First-principles data

Compound	Theory	Remark	Result
a single In adatom on 4H-SiC(0001), with one H on each top Si atom	DFT (PBEsol)	the same calculation in r2SCAN+rVV10 missed its lab check on barriers	hopping barrier along the easiest diffusion direction 0.021 eV
a single W adatom on Ti(0001) under 3% of biaxial compression	DFT (PBEsol)	not checked against measurements; a lower route may have been missed; functionals disagree on its spin; the clean slab's structure differs between functionals	hopping barrier along the easiest diffusion direction 0.258 eV
single Pb adatom on uncoated InP(110)	rev-vdW-DF2	the same calculation in r2SCAN+rVV10 missed its lab check on barriers	hopping barrier along the easiest diffusion direction 0.412 eV; adatom migration barrier for hopping in the second most favourable direction 0.969 eV
one antimony atom adsorbed on a 1T-phase ZrS2 monolayer	rev-vdW-DF2	the same calculation in r2SCAN+rVV10 missed its lab check on barriers; assumes that the spin changes freely along the path	hopping barrier along the easiest diffusion direction 0.340 eV